Calculated properties

formula  space group  system  method  calculated band gap [eV]
cubic ordered Mg0.75Hg0.25Se  P-43m  under biaxial strain of +1.6% in the (111) plane  hybrid DFT (HSE06)  2.1
monoclinic Sc6InBi2S3  C2/m  with the lattice vectors of Sc6InGa2S3  DFT (PBEsol)  0.0